Computed values

wurtzite ZnO (P63mc), Si on Zn's site next to a vacancy of Zn, charge +1, spin 1/2, about C1 symmetry, nucleus: Zn with 4 O at 1.93 to 2.01 Å, 2.01 Å from the atom with the most spin; DD-PBE0 on HSE06 geometries (remark: the isotropic part lacks core polarization); isotropic ⁶⁷Zn hyperfine coupling a -17.5 MHz; axial ⁶⁷Zn hyperfine coupling b (A∥ = a + 2b) 2.25 MHz
elementary step MoNF₅* → MoNF₄* + F* on β-Mo₂N(001) (Mo/N termination); optB88-vdW//rev-vdW-DF2 (remark: this method puts whole depositions too far uphill); reaction energy (each species adsorbed separately) -1.39 eV
amorphous In-Ga-Zn-O (In:Ga:Zn = 1:3:6), Zn atom (bonded to 4 O; 3.14 Å from the defect) at an O vacancy (charge 0; the missing O was bonded to 2 Ga and 1 Zn; nearest metals Ga at 1.3 Å, Ga at 1.7 Å, Zn at 2.3 Å, Ga at 3.1 Å and Zn at 3.1 Å); HSE06 on r2SCAN geometries (remark: such values missed their lab check; a learned potential made the glass); quadrupole coupling C_Q of ⁶⁷Zn -23.4 MHz
the gas-phase reaction Fe(guan)3 → Fe(guan)2 + guan, guan: N,N'-diisopropyl-2-dimethylamidoguanidinato; ωB97M(2)//PBE0-D3(BJ) (remark: not checked against measurements; a ground state's spin is unsure); bond dissociation enthalpy at 298 K 168.3 kJ/mol
aqueous-phase oxidation of the germanium–hydrogen bond in GeF₃-H by peroxyacetic acid, with 3 extra water molecules treated explicitly, 1 mol L⁻¹ etchant, oxidation via a multistep mechanism; ωB97M-V/SMD//B3LYP-D4 (remark: this method missed its lab check); Gibbs energy of the reactant complex relative to the separated reactants (25 °C) 33.2 kJ/mol; Gibbs energy of the first intermediate relative to the separated reactants (adduct, 25 °C) 11.5 kJ/mol; Gibbs energy of the second transition state relative to the separated reactants (Ge-O forms, 25 °C) 31.1 kJ/mol; Gibbs energy of the second intermediate relative to the separated reactants (adduct, 25 °C) 19.0 kJ/mol; Gibbs energy of the product complex relative to the separated reactants (25 °C) -389.6 kJ/mol
pristine Ru(0001), reaction aniline → NHPh* + H* (by N-H scission), 1.01 nm² surface unit cell, gas-phase pressure of 10 Pa; transition-state theory on rev-vdW-DF2//r2SCAN+rVV10 (remark: this method missed its lab check on sticking probabilities; assumes that the H is carried off; with estimated vibrations); log10 of the net rate per site in s⁻¹, ignoring competing reactions (150 °C) 4.2; log10 of the net rate per site in s⁻¹, ignoring competing reactions (250 °C) 4.4; log10 of the net rate per site in s⁻¹, ignoring competing reactions (350 °C) 4.3; log10 of the net rate per site in s⁻¹, ignoring competing reactions (450 °C) 4.3
(101) surface of tetragonal (P42/nmc) ZrO2, indexed on the primitive cell, with water at a chemical potential of -1.5 eV from a free molecule's energy at 0 K, lowest termination found; r2SCAN+rVV10 (remark: not checked against measurements); water coverage 2.2 H2O per nm²
N-doped 3C-SiC (F-43m) with 3.12% of the Si sites substituted (1.5×10²¹ cm⁻³), periodic dopant array, charge state q = 0, cell fixed to the undoped r2SCAN lattice, local symmetry 3m, no SOC; HSE06 on r2SCAN geometries (remark: not checked against measurements); theoretical band gap of the undoped host 2.223 eV; theoretical gap between the doped cell's filled and empty bands (at the sampled k-points) 1.143 eV
gas-phase reaction IrCp(C2H4)2 → Ir(C2H4)2 + Cp; r2SCAN-D4//PBE0-D3(BJ) (remark: not checked against measurements); bond dissociation enthalpy at 298 K 336.0 kJ/mol
initially bare anatase TiO2(101), after replacing 2.6 O per nm² by 2 Br each, reaction O(surface) + 2 HBr(g) → 2 Br(surface) + H2O(g), 1.16 nm² cell; rev-vdW-DF2//r2SCAN+rVV10 (remark: not checked against measurements); mean reaction energy (from zero up to this coverage) -0.95 eV; mean reaction energy (from 1.7 per nm² up to this coverage) -1.03 eV
H at an asymmetric GB (Σ75, misorientation angle 52.2°, planes (3 4̄ 0)/(2 1̄1 10)) in Mo (bcc), lowest-energy structure located, 1.34 solutes per nm²; PBEsol + Landauer transport (remark: the same calculation in r2SCAN missed its lab check on pure metals' clean boundaries); specific resistance added to the clean boundary's 0.012 fΩ m²; specific resistance 0.918 fΩ m²; mean electron reflection probability (incident from the (3 -4 0) grain) 53.1 %; mean electron reflection probability (incident from the (2 -11 10) grain) 52.4 %; Landauer conductance per area 0.5745 ×10¹⁵ S/m²
gas-phase dissociation ZnH(OtBu) → ZnH + OtBu; B2GP-PLYP-D3(BJ)//ωB97X-D3(BJ) (remark: not checked against measurements); bond dissociation energy at 0 K 3.91 eV
the fcc Rh(111) / 6 atomic planes of rock-salt TiN(001) / fcc Rh(111) junction, listed from the bottom up, matched at 16:11:16 surface cells, strained by up to 1.6%, each crystal's close-packed rows turned from the last one's by 4° then 4°, the two leads twinned; r2SCAN + Landauer transport (remark: this method missed its lab check on sharp joins of pure metals; an idealized interface; its magnetic state is unsure; it has moments that may be an artifact); specific resistance of one spin channel alone (spin up) 8.30 fΩ m²; specific resistance of one spin channel alone (spin down) 8.37 fΩ m²
pair of neutral Pd and La atoms in vacuum, lowest electronic state found, head-on collision, vs. center-of-mass energy; scalar-relativistic LDA (remark: not checked against measurements); distance of closest approach (at 1000 eV) 0.720 Å; distance of closest approach (at 3000 eV) 0.523 Å
F⁺ fragment ion production via e⁻ + HfF₃(NH₃) → HfF₂(NH₃) + F⁺ + 2e⁻ in the gas phase; PBE0-D3(BJ)//ωB97X-D3(BJ) (remark: not checked against measurements; the spin-orbit correction may lower a closed shell slightly too much); thermochemical threshold energy at 0 K 24.13 eV
gaseous MoO2Cl(NEtMe), name: chloro(ethylmethylamido)dioxomolybdenum; r2SCAN-D4//ωB97X-D3(BJ) (remark: not checked against measurements; the ion is at best metastable); adiabatic ionization energy 8.72 eV